DFT results

Formula & Space group & System & Theory & Result \\
\hline
Ba6HgMn4O15 (barium mercury manganese oxide) & R32 & temperature: 300 & Boltzmann equation in the hybrid HSE06 & mean width of the phonons, as a share of their frequency, in HSE06 at 300 K 5.1 %; share of the lattice thermal conductivity that is tunnelling between modes at 300 K by the Boltzmann equation in HSE06 37.48 % \\
La4O4(Se2)(SeO3) & P-1 & temperature: 300 & Boltzmann equation in the hybrid HSE06 & mean width of the phonons, as a share of their frequency, in HSE06 at 300 K 13.0 % \\
CuInS2 & P3m1 & temperature: 300 & Boltzmann equation in the hybrid HSE06 & mean width of the phonons, as a share of their frequency, in HSE06 at 300 K 28.3 % \\
Pt2VO6 (platinum vanadium oxide) & C2/m & temperature: 300 & Boltzmann equation in the hybrid HSE06 & mean width of the phonons, as a share of their frequency, in HSE06 at 300 K 0.8 %; share of the lattice thermal conductivity that is tunnelling between modes at 300 K by the Boltzmann equation in HSE06 1.21 % \\
yttrium molybdate & C2/c & temperature: 300 & Boltzmann equation in the hybrid HSE06 & mean width of the phonons, as a share of their frequency, in HSE06 at 300 K 3.2 %; share of the lattice thermal conductivity that is tunnelling between modes at 300 K by the Boltzmann equation in HSE06 27.56 % \\
Sn2Ge3PI & Fdd2 & temperature: 300 & Boltzmann equation in the hybrid HSE06 & mean width of the phonons, as a share of their frequency, in HSE06 at 300 K 2.3 %; share of the lattice thermal conductivity that is tunnelling between modes at 300 K by the Boltzmann equation in HSE06 11.33 % \\
divanadium pentoxide & P42/m & temperature: 300 & Boltzmann equation in the hybrid HSE06 & mean width of the phonons, as a share of their frequency, in HSE06 at 300 K 11.9 % \\
MgSnVO3F3 & P21 & temperature: 300 & Boltzmann equation in the hybrid HSE06 & mean width of the phonons, as a share of their frequency, in HSE06 at 300 K 1.4 %; share of the lattice thermal conductivity that is tunnelling between modes at 300 K by the Boltzmann equation in HSE06 5.75 % \\